compound & space group & method & magnetic moment per atom [μB/atom] \\
\hline
Tc2AlSi & P4mm & r²SCAN & 0.00 \\